Relaxed structures from a DFT study of N on C's site next to N on C's site in SiC (P63mc)

They can include metastable forms and reference structures, such as a clean host or a free molecule. Learned potentials proposed many of the starting structures, and made any amorphous part.

A periodic cell (C198N2Si200, charge +2), relaxed in DD-r2SCAN (15.1% exact exchange):
400
Lattice="15.3472 0 0 -7.6736 13.2911 0 0 0 20.0951" pbc="T T T"
C -0.001 0.001 1.883
C 3.069 0.002 1.886
C 6.138 0.003 1.886
C 9.208 0.001 1.884
C 12.277 0.001 1.883
C -1.535 2.658 1.883
C 1.533 2.658 1.883
C 4.604 2.668 1.907
C 7.674 2.66 1.885
C 10.743 2.658 1.883
C -3.07 5.316 1.884
C 0.001 5.316 1.885
C 3.074 5.312 1.904
C 6.131 5.321 1.927
C 9.207 5.316 1.885
C -1.534 7.974 1.885
C 1.538 7.973 1.887
C 4.61 7.973 1.904
C 7.665 7.97 1.906
C 10.74 7.974 1.886
C -3.07 10.634 1.885
C 0.001 10.633 1.885
C 3.071 10.632 1.885
C 6.138 10.635 1.883
C 9.206 10.632 1.886
Si -0.005 1.771 2.509
Si 3.06 1.77 2.506
Si 6.145 1.769 2.507
Si 9.213 1.77 2.509
Si 12.278 1.772 2.51
Si -1.536 4.428 2.509
Si 1.525 4.424 2.506
Si 4.597 4.429 2.483
Si 7.686 4.423 2.503
Si 10.747 4.427 2.509
Si -3.069 7.087 2.51
Si -0.002 7.088 2.509
Si 3.065 7.091 2.503
Si 6.136 7.096 2.483
Si 9.214 7.085 2.506
Si -4.604 9.748 2.51
Si -1.535 9.747 2.511
Si 1.534 9.749 2.509
Si 4.605 9.758 2.506
Si 7.671 9.756 2.506
Si -6.142 12.407 2.509
Si -3.07 12.404 2.51
Si 0.002 12.405 2.51
Si 3.07 12.407 2.509
Si 6.138 12.41 2.509
C 0.001 1.773 4.401
C 3.074 1.794 4.399
C 6.134 1.794 4.399
C 9.205 1.778 4.401
C 12.277 1.773 4.401
C -1.531 4.43 4.401
C 1.555 4.426 4.399
C 7.647 4.445 4.396
C 10.736 4.43 4.401
N 4.615 4.456 4.399
C -3.074 7.087 4.401
C 0.007 7.086 4.401
C 3.104 7.069 4.398
N 6.122 7.066 4.399
C 9.187 7.082 4.399
C -4.608 9.746 4.401
C -1.534 9.747 4.401
C 1.541 9.742 4.401
C 4.618 9.731 4.399
C 7.657 9.732 4.399
C -6.141 12.407 4.401
C -3.07 12.409 4.401
C -0.001 12.41 4.401
C 3.072 12.402 4.401
C 6.138 12.404 4.401
Si -0.002 0.001 5.026
Si 9.209 0 5.026
Si 12.277 0.002 5.026
Si 4.605 2.627 5.033
Si 1.526 2.654 5.031
Si 7.677 2.654 5.031
Si 10.745 2.657 5.026
Si 13.811 2.658 5.026
Si -3.069 5.317 5.025
Si -0.002 5.318 5.027
Si 3.044 5.324 5.035
Si 6.151 5.309 5.027
Si 9.213 5.315 5.031
Si -4.602 7.978 5.026
Si -1.536 7.976 5.025
Si 1.531 7.977 5.027
Si 4.584 7.993 5.035
Si 7.701 7.99 5.033
Si -6.136 10.633 5.026
Si -3.069 10.633 5.024
Si -0.002 10.633 5.025
Si 3.067 10.634 5.027
Si 6.138 10.643 5.031
Si -4.602 13.288 5.026
Si -1.537 13.288 5.026
C -0.001 0.001 6.907
C 3.068 0.004 6.905
C 6.138 0.004 6.904
C 9.209 0.001 6.906
C 12.277 0.001 6.907
C -1.536 2.658 6.907
C 1.533 2.658 6.907
C 4.603 2.676 6.89
C 7.673 2.662 6.905
C 10.743 2.658 6.907
C -3.07 5.316 6.906
C 0.002 5.315 6.905
C 3.08 5.309 6.892
C 6.123 5.326 6.872
C 9.205 5.315 6.905
C -1.535 7.974 6.905
C 1.539 7.972 6.903
C 4.616 7.969 6.892
C 7.658 7.967 6.89
C 10.739 7.973 6.904
C -3.07 10.634 6.905
C 0.001 10.633 6.905
C 3.072 10.632 6.905
C 6.138 10.635 6.907
C 9.205 10.632 6.905
Si 1.531 0.884 7.541
Si 4.604 0.882 7.535
Si 7.675 0.884 7.54
Si 10.744 0.886 7.54
Si 13.811 0.887 7.54
Si -0.005 3.543 7.541
Si 3.06 3.539 7.542
Si 6.143 3.54 7.535
Si 9.213 3.542 7.542
Si 12.278 3.544 7.54
Si -1.536 6.203 7.539
Si 1.528 6.203 7.536
Si 4.597 6.207 7.543
Si 7.679 6.201 7.535
Si 10.746 6.202 7.54
Si -3.069 8.862 7.538
Si -0.002 8.862 7.538
Si 3.066 8.866 7.536
Si 6.139 8.871 7.542
Si 9.212 8.863 7.535
Si -4.604 11.519 7.538
Si -1.535 11.518 7.538
Si 1.533 11.52 7.539
Si 4.603 11.524 7.541
Si 7.673 11.523 7.541
C 1.534 0.887 9.426
C 4.604 0.892 9.419
C 7.673 0.888 9.424
C 10.743 0.887 9.426
C 13.812 0.887 9.427
C -0.001 3.544 9.426
C 3.069 3.545 9.422
C 6.137 3.55 9.415
C 9.208 3.545 9.425
C 12.277 3.545 9.426
C -1.535 6.202 9.425
C 1.538 6.2 9.42
C 4.604 6.203 9.419
C 7.668 6.201 9.415
C 10.741 6.202 9.424
C -3.071 8.861 9.424
C 0.001 8.86 9.424
C 3.073 8.859 9.42
C 6.138 8.861 9.422
C 9.203 8.859 9.419
C -4.605 11.52 9.424
C -1.535 11.52 9.424
C 1.535 11.519 9.425
C 4.604 11.52 9.426
C 7.672 11.52 9.426
Si 3.068 0.001 10.048
Si 6.139 0.001 10.048
Si 9.209 0 10.05
Si 4.603 2.66 10.048
Si 7.675 2.658 10.048
Si -3.069 5.316 10.05
Si -0.002 5.315 10.049
Si 9.209 5.315 10.048
Si -4.605 7.974 10.048
Si -1.535 7.975 10.049
Si 1.535 7.975 10.047
Si 7.672 7.975 10.048
Si -6.14 10.634 10.048
Si -3.07 10.633 10.049
Si 0 10.634 10.049
Si 3.07 10.635 10.049
Si -0.002 0.001 10.051
Si 12.277 0.002 10.051
Si 1.532 2.657 10.051
Si 10.744 2.658 10.051
Si 13.811 2.658 10.051
Si 3.067 5.316 10.051
Si 6.137 5.317 10.05
Si 4.604 7.977 10.051
Si 6.138 10.636 10.051
C 0 0 11.932
C 3.07 0.001 11.929
C 6.137 0.001 11.929
C 9.207 0 11.931
C 12.277 0 11.932
C -1.535 2.659 11.932
C 1.535 2.659 11.931
C 4.604 2.66 11.928
C 7.671 2.66 11.929
C 10.742 2.659 11.931
C -3.07 5.317 11.931
C 0 5.318 11.93
C 3.07 5.317 11.93
C 6.138 5.317 11.929
C 9.206 5.318 11.929
C -4.606 7.975 11.929
C -1.535 7.975 11.93
C 1.535 7.975 11.928
C 4.604 7.974 11.93
C 7.672 7.974 11.928
C -6.139 10.632 11.929
C -3.07 10.633 11.93
C -0.001 10.633 11.93
C 3.069 10.632 11.93
C 6.138 10.632 11.931
Si -0.001 1.773 12.561
Si 3.069 1.772 12.56
Si 6.138 1.772 12.56
Si 9.207 1.772 12.56
Si 12.277 1.773 12.561
Si -1.535 4.431 12.56
Si 1.534 4.431 12.561
Si 4.603 4.431 12.561
Si 7.673 4.431 12.56
Si 10.742 4.431 12.56
Si -3.07 7.09 12.56
Si -0.001 7.089 12.56
Si 3.068 7.089 12.56
Si 6.138 7.089 12.561
Si 9.208 7.089 12.56
Si -4.604 9.747 12.56
Si -1.535 9.747 12.56
Si 1.534 9.747 12.56
Si 4.603 9.748 12.561
Si 7.673 9.747 12.56
Si -6.139 12.405 12.56
Si -3.07 12.405 12.56
Si -0.001 12.405 12.56
Si 3.069 12.405 12.56
Si 6.138 12.406 12.561
C 9.207 1.773 14.45
C 10.742 4.432 14.45
C -3.07 7.09 14.45
C 0 7.089 14.45
C -4.605 9.747 14.45
C -1.535 9.747 14.45
C 1.534 9.747 14.45
C -3.07 12.406 14.45
C -0.001 12.405 14.45
C 0 1.773 14.45
C 3.07 1.773 14.45
C 6.138 1.773 14.45
C 12.277 1.773 14.45
C -1.535 4.432 14.45
C 1.535 4.431 14.45
C 4.604 4.431 14.451
C 7.672 4.431 14.45
C 3.069 7.089 14.45
C 6.138 7.089 14.451
C 9.207 7.089 14.45
C 4.604 9.746 14.45
C 7.673 9.746 14.45
C -6.139 12.405 14.45
C 3.068 12.405 14.45
C 6.138 12.405 14.45
Si 0 0 15.069
Si 3.07 0 15.07
Si 6.138 0 15.07
Si 9.207 0 15.069
Si 12.277 0 15.069
Si -1.535 2.659 15.069
Si 1.534 2.659 15.07
Si 4.604 2.658 15.07
Si 7.672 2.659 15.07
Si 10.742 2.659 15.069
Si -3.07 5.317 15.069
Si 0 5.318 15.07
Si 3.069 5.317 15.07
Si 6.138 5.317 15.07
Si 9.208 5.317 15.07
Si -4.605 7.976 15.07
Si -1.535 7.976 15.07
Si 1.534 7.975 15.071
Si 4.603 7.975 15.07
Si 7.674 7.975 15.07
Si -6.139 10.633 15.07
Si -3.07 10.633 15.07
Si -0.001 10.633 15.07
Si 3.068 10.633 15.07
Si 6.138 10.633 15.07
C 0 0 16.955
C 3.07 0.001 16.957
C 6.138 0.001 16.958
C 9.207 0 16.955
C 12.277 0 16.955
C -1.535 2.659 16.955
C 1.535 2.659 16.956
C 4.604 2.66 16.959
C 7.672 2.659 16.958
C 10.742 2.659 16.955
C -3.07 5.317 16.955
C 0 5.317 16.957
C 3.07 5.317 16.958
C 6.138 5.317 16.959
C 9.207 5.317 16.958
C -4.606 7.975 16.958
C -1.535 7.975 16.956
C 1.535 7.975 16.959
C 4.604 7.974 16.958
C 7.672 7.974 16.959
C -6.139 10.632 16.957
C -3.07 10.633 16.956
C 0 10.633 16.956
C 3.069 10.632 16.957
C 6.138 10.633 16.956
Si 1.534 0.886 17.58
Si 4.604 0.887 17.583
Si 7.673 0.886 17.581
Si 10.743 0.886 17.58
Si 13.812 0.887 17.58
Si -0.001 3.544 17.58
Si 3.068 3.544 17.58
Si 6.138 3.545 17.582
Si 9.209 3.544 17.58
Si 12.277 3.545 17.58
Si -1.535 6.203 17.581
Si 1.534 6.202 17.582
Si 4.603 6.203 17.58
Si 7.672 6.202 17.582
Si 10.743 6.203 17.581
Si -3.07 8.861 17.582
Si -0.001 8.861 17.582
Si 3.069 8.861 17.582
Si 6.139 8.862 17.58
Si 9.207 8.861 17.583
Si -4.604 11.519 17.582
Si -1.535 11.519 17.582
Si 1.534 11.519 17.581
Si 4.603 11.52 17.58
Si 7.673 11.52 17.58
C 1.534 0.886 19.474
C 4.604 0.89 19.482
C 7.673 0.887 19.475
C 10.743 0.886 19.473
C 13.812 0.886 19.473
C -0.001 3.544 19.473
C 3.069 3.545 19.478
C 6.138 3.548 19.485
C 9.208 3.544 19.474
C 12.277 3.545 19.473
C -1.535 6.203 19.475
C 1.537 6.201 19.481
C 4.604 6.203 19.482
C 7.67 6.201 19.485
C 10.742 6.203 19.475
C -3.071 8.861 19.476
C 0.001 8.86 19.476
C 3.072 8.86 19.481
C 6.138 8.861 19.478
C 9.204 8.859 19.482
C -4.605 11.519 19.476
C -1.535 11.52 19.476
C 1.535 11.519 19.475
C 4.604 11.52 19.474
C 7.673 11.52 19.474
Si -0.002 0.001 20.09
Si 3.067 0 20.092
Si 6.14 0 20.092
Si 9.21 0 20.091
Si 12.277 0.002 20.09
Si 1.53 2.656 20.088
Si 4.602 2.661 20.091
Si 7.678 2.656 20.089
Si 10.745 2.657 20.09
Si 13.811 2.658 20.09
Si -3.069 5.315 20.091
Si -0.003 5.315 20.091
Si 3.068 5.314 20.088
Si 6.136 5.318 20.089
Si 9.212 5.314 20.089
Si -4.603 7.974 20.092
Si -1.535 7.974 20.092
Si 1.534 7.975 20.091
Si 4.606 7.977 20.088
Si 7.67 7.975 20.091
Si -6.14 10.635 20.091
Si -3.07 10.633 20.092
Si 0 10.634 20.092
Si 3.07 10.636 20.091
Si 6.138 10.638 20.088

A periodic cell (C198N2Si200), relaxed in DD-r2SCAN (15.1% exact exchange):
400
Lattice="15.3472 0 0 -7.6736 13.2911 0 0 0 20.0951" pbc="T T T"
Si -0.001 0.001 -0.001
Si 3.07 0 -0.001
Si 6.139 0.001 -0.001
Si 9.207 0.001 -0.001
Si 12.277 0 -0.001
Si -1.536 2.658 -0.001
Si 1.535 2.658 -0.001
Si 4.605 2.659 -0.001
Si 7.673 2.659 -0.001
Si 10.741 2.659 -0.001
Si -0.001 5.316 -0.001
Si 3.071 5.317 -0.002
Si 6.14 5.316 -0.001
Si 9.206 5.316 -0.001
Si 12.275 5.317 -0.002
Si -1.536 7.975 0
Si 1.534 7.975 0
Si 4.604 7.974 -0.001
Si 7.673 7.975 -0.001
Si 10.742 7.974 -0.001
Si -6.139 10.634 0
Si -3.07 10.633 0
Si -0.001 10.633 0
Si 3.069 10.633 0
Si 6.138 10.634 0
C -0.001 0 1.883
C 3.07 -0.001 1.884
C 6.139 0 1.885
C 9.207 0 1.885
C 12.276 -0.001 1.884
C -1.536 2.658 1.883
C 1.535 2.658 1.883
C 4.605 2.657 1.885
C 7.673 2.657 1.885
C 10.741 2.657 1.885
C -0.001 5.315 1.884
C 3.07 5.315 1.883
C 6.14 5.314 1.886
C 9.206 5.314 1.886
C 12.276 5.315 1.883
C -1.536 7.973 1.884
C 1.534 7.973 1.884
C 4.604 7.973 1.884
C 7.673 7.973 1.884
C 10.742 7.973 1.884
C -6.139 10.633 1.884
C -3.07 10.633 1.884
C -0.001 10.632 1.884
C 3.069 10.633 1.884
C 6.138 10.633 1.884
Si -0.001 1.772 2.512
Si 3.069 1.772 2.512
Si 6.14 1.771 2.516
Si 9.206 1.771 2.516
Si 12.277 1.772 2.512
Si -1.536 4.43 2.512
Si 1.535 4.43 2.512
Si 4.605 4.43 2.514
Si 7.673 4.426 2.52
Si 10.741 4.43 2.514
Si -3.071 7.087 2.513
Si -0.001 7.087 2.512
Si 3.07 7.087 2.513
Si 6.139 7.086 2.514
Si 9.207 7.086 2.514
Si -4.605 9.745 2.512
Si -1.536 9.745 2.512
Si 1.534 9.745 2.512
Si 4.604 9.745 2.512
Si 7.673 9.746 2.512
Si -6.139 12.405 2.512
Si -3.069 12.405 2.514
Si -0.001 12.404 2.514
Si 3.068 12.405 2.514
Si 6.138 12.405 2.512
C -0.001 1.772 4.402
C 3.069 1.771 4.402
C 6.14 1.768 4.409
C 9.207 1.768 4.409
C 12.277 1.771 4.402
C -1.536 4.43 4.402
C 1.535 4.43 4.402
C 4.605 4.428 4.404
C 7.673 4.42 4.416
C 10.741 4.428 4.404
C -3.071 7.086 4.403
C -0.001 7.087 4.402
C 3.07 7.086 4.403
C 6.139 7.084 4.405
C 9.207 7.084 4.405
C -4.606 9.745 4.402
C -1.536 9.744 4.402
C 1.535 9.744 4.402
C 4.605 9.745 4.402
C 7.673 9.746 4.401
C -6.139 12.404 4.403
C -3.068 12.404 4.406
C -0.001 12.402 4.405
C 3.067 12.404 4.406
C 6.138 12.404 4.403
Si -0.001 0 5.023
Si 3.069 -0.001 5.023
Si 12.277 -0.001 5.023
Si 7.673 2.646 5.044
Si -1.536 2.658 5.023
Si 1.535 2.658 5.023
Si 4.603 2.657 5.024
Si 10.743 2.657 5.024
Si -0.001 5.315 5.024
Si 3.07 5.315 5.026
Si 6.139 5.312 5.033
Si 9.207 5.312 5.033
Si 12.276 5.315 5.026
Si -1.536 7.971 5.023
Si 1.535 7.971 5.023
Si 4.605 7.972 5.025
Si 7.673 7.973 5.024
Si 10.741 7.972 5.025
Si -3.071 10.629 5.023
Si -0.001 10.628 5.023
Si 3.07 10.629 5.023
Si 6.139 10.632 5.023
Si 9.207 10.632 5.023
Si -1.533 13.288 5.029
Si 1.532 13.288 5.029
C -0.001 0.001 6.908
C 3.071 -0.001 6.908
C 12.276 -0.001 6.908
C 1.535 2.658 6.908
C 4.604 2.655 6.906
C 10.742 2.655 6.906
C 13.811 2.658 6.908
C -0.001 5.314 6.908
C 3.071 5.314 6.91
C 6.141 5.308 6.917
C 9.205 5.308 6.917
C 12.275 5.314 6.91
C -1.536 7.971 6.907
C 1.535 7.971 6.907
C 4.606 7.972 6.907
C 7.673 7.975 6.906
C 10.74 7.972 6.907
C -6.14 10.633 6.907
C -3.071 10.628 6.906
C -0.001 10.626 6.906
C 3.07 10.628 6.906
C 6.138 10.633 6.907
C -1.532 13.285 6.92
C 1.531 13.285 6.92
C 7.673 2.631 6.95
Si 1.536 0.886 7.535
Si 4.605 0.886 7.532
Si 10.741 0.886 7.532
Si 13.811 0.886 7.535
Si -0.001 3.543 7.536
Si 3.071 3.543 7.538
Si 6.138 3.533 7.549
Si 9.208 3.533 7.549
Si 12.275 3.543 7.538
Si -1.537 6.199 7.537
Si 1.536 6.199 7.537
Si 4.606 6.201 7.546
Si 7.673 6.206 7.545
Si 10.74 6.201 7.546
Si -3.072 8.856 7.536
Si -0.001 8.853 7.535
Si 3.071 8.856 7.536
Si 6.139 8.861 7.537
Si 9.207 8.86 7.537
Si -4.604 11.517 7.535
Si -1.537 11.507 7.535
Si 1.536 11.507 7.535
Si 4.603 11.517 7.535
Si 7.673 11.519 7.536
Si 7.673 0.857 7.572
N 7.673 0.687 9.362
C 1.542 0.887 9.426
C 4.636 0.885 9.422
C 10.711 0.885 9.422
C 13.804 0.887 9.426
C -0.001 3.541 9.428
C 3.072 3.541 9.43
C 12.274 3.541 9.43
C 6.096 3.553 9.426
C 9.25 3.553 9.426
C -1.536 6.198 9.426
C 1.535 6.198 9.426
C 4.603 6.215 9.43
C 7.673 6.228 9.428
C 10.743 6.215 9.43
C -3.068 8.861 9.425
C -0.001 8.851 9.425
C 3.067 8.861 9.425
C 6.136 8.869 9.428
C 9.21 8.869 9.428
C -4.601 11.521 9.425
C -1.537 11.503 9.425
C 1.536 11.503 9.425
C 4.6 11.521 9.425
C 7.673 11.524 9.426
Si -0.001 0.003 10.045
Si 3.083 0 10.044
Si 12.263 0 10.044
Si 1.537 2.66 10.047
Si 4.606 2.656 10.048
Si 10.74 2.656 10.048
Si 13.809 2.66 10.047
Si -0.001 5.315 10.047
Si 3.076 5.32 10.047
Si 12.27 5.32 10.047
Si -4.603 7.98 10.048
Si -1.537 7.97 10.046
Si 1.536 7.97 10.046
Si 4.602 7.98 10.048
Si -6.138 10.638 10.047
Si -3.071 10.627 10.045
Si -0.001 10.619 10.044
Si 3.07 10.627 10.045
Si 6.137 10.638 10.047
Si -1.507 13.274 10.016
Si 1.506 13.274 10.016
Si 6.153 5.332 10.084
Si 9.193 5.332 10.084
Si 7.673 7.988 10.05
Si 7.673 3.271 10.323
C -0.001 0.007 11.93
C 3.077 0.007 11.927
C 6.158 0.001 11.901
C 9.188 0.001 11.901
C 12.269 0.007 11.927
C 1.542 2.661 11.932
C 4.64 2.664 11.934
C 10.706 2.664 11.934
C 13.804 2.661 11.932
C -3.064 5.318 11.932
C -0.001 5.316 11.931
C 3.063 5.318 11.932
C -4.597 7.997 11.933
C -1.535 7.974 11.931
C 1.534 7.974 11.931
C 4.596 7.997 11.933
C 7.673 7.988 11.937
C -6.138 10.644 11.932
C -3.065 10.639 11.929
C -0.001 10.627 11.929
C 3.064 10.639 11.929
C 6.137 10.644 11.932
N 7.673 2.52 12.015
C 6.077 5.375 11.959
C 9.269 5.375 11.959
Si 7.673 4.501 12.385
Si -3.065 12.406 12.546
Si 3.064 12.406 12.546
Si 6.135 1.735 12.573
Si 9.211 1.735 12.573
Si -0.001 1.776 12.56
Si 3.08 1.776 12.561
Si 12.266 1.776 12.561
Si -1.534 4.434 12.559
Si 1.533 4.434 12.559
Si 4.596 4.45 12.571
Si 10.75 4.45 12.571
Si -3.073 7.093 12.56
Si -0.001 7.088 12.559
Si 3.072 7.093 12.56
Si 6.125 7.12 12.576
Si 9.221 7.12 12.576
Si -1.536 9.744 12.559
Si 1.535 9.744 12.559
Si -4.601 9.76 12.56
Si 4.6 9.76 12.56
Si 7.673 9.758 12.561
Si -6.137 12.413 12.558
Si -0.001 12.393 12.556
Si 6.136 12.413 12.558
C -0.001 1.776 14.449
C 3.072 1.775 14.449
C 6.142 1.77 14.441
C 9.204 1.77 14.441
C 12.275 1.775 14.449
C 7.673 4.424 14.37
C -0.001 7.09 14.45
C -1.535 9.747 14.449
C 1.534 9.747 14.449
C -6.138 12.412 14.448
C -3.064 12.41 14.44
C -0.001 12.403 14.444
C 3.063 12.41 14.44
C 6.136 12.412 14.448
C -1.535 4.433 14.45
C 1.534 4.433 14.45
C 4.6 4.431 14.454
C 10.746 4.431 14.454
C -3.072 7.091 14.451
C 3.071 7.091 14.451
C 6.14 7.102 14.459
C 9.206 7.102 14.459
C -4.604 9.754 14.45
C 4.602 9.754 14.45
C 7.673 9.757 14.452
Si 7.673 2.678 15.05
Si 6.151 5.314 15.043
Si 9.195 5.314 15.043
Si -0.001 0.004 15.07
Si 3.072 0.003 15.067
Si 12.274 0.003 15.067
Si -1.536 2.662 15.07
Si 1.535 2.662 15.07
Si 4.603 2.663 15.07
Si 10.743 2.663 15.07
Si -3.07 5.319 15.073
Si -0.001 5.318 15.071
Si 3.069 5.319 15.073
Si -4.605 7.98 15.074
Si -1.536 7.975 15.071
Si 1.535 7.975 15.071
Si 4.604 7.98 15.074
Si 7.673 7.985 15.078
Si -6.139 10.639 15.071
Si -3.069 10.636 15.068
Si -0.001 10.63 15.07
Si 3.067 10.636 15.068
Si 6.138 10.639 15.071
Si -1.532 13.289 15.071
Si 1.531 13.289 15.071
C 7.673 2.663 16.94
C 6.143 5.316 16.94
C 9.203 5.316 16.94
C -0.001 0.002 16.954
C 3.071 0.002 16.952
C 6.139 0.002 16.952
C 9.207 0.002 16.952
C 12.275 0.002 16.952
C -1.536 2.66 16.954
C 1.535 2.66 16.954
C 4.606 2.658 16.953
C 10.74 2.658 16.953
C -3.071 5.318 16.956
C -0.001 5.318 16.956
C 3.069 5.318 16.956
C -4.604 7.978 16.957
C -1.535 7.976 16.955
C 1.534 7.976 16.955
C 4.603 7.978 16.957
C 7.673 7.98 16.96
C -6.139 10.636 16.955
C -3.069 10.636 16.953
C -0.001 10.634 16.954
C 3.068 10.636 16.953
C 6.138 10.636 16.955
Si 1.535 0.887 17.582
Si 4.604 0.888 17.583
Si 7.673 0.891 17.578
Si 10.742 0.888 17.583
Si 13.811 0.887 17.582
Si -0.001 3.546 17.583
Si 3.07 3.546 17.582
Si 6.141 3.549 17.577
Si 9.205 3.549 17.577
Si 12.276 3.546 17.582
Si -1.536 6.204 17.584
Si 1.535 6.204 17.584
Si 4.608 6.203 17.577
Si 7.673 6.204 17.577
Si 10.738 6.203 17.577
Si -3.07 8.862 17.584
Si -0.001 8.861 17.583
Si 3.069 8.862 17.584
Si 6.138 8.864 17.585
Si 9.208 8.864 17.585
Si -4.604 11.521 17.583
Si -1.535 11.52 17.583
Si 1.534 11.52 17.583
Si 4.603 11.521 17.583
Si 7.673 11.521 17.583
C 1.535 0.886 19.473
C 4.604 0.886 19.473
C 7.673 0.888 19.47
C 10.742 0.886 19.473
C 13.811 0.886 19.473
C -0.001 3.544 19.473
C 3.07 3.544 19.473
C 6.14 3.545 19.47
C 9.207 3.545 19.47
C 12.276 3.544 19.473
C -1.536 6.203 19.474
C 1.535 6.203 19.474
C 4.606 6.202 19.471
C 7.673 6.203 19.471
C 10.74 6.202 19.471
C -3.07 8.862 19.474
C -0.001 8.861 19.474
C 3.069 8.862 19.474
C 6.138 8.862 19.475
C 9.208 8.862 19.475
C -4.604 11.52 19.473
C -1.535 11.52 19.473
C 1.534 11.52 19.473
C 4.603 11.52 19.473
C 7.673 11.52 19.474
